r2SCAN+rVV10 run on BBa3S7V (space group Pnma) finished: normalized first moment of the occupied S 3p projected density of states about the VBM = -2.06 eV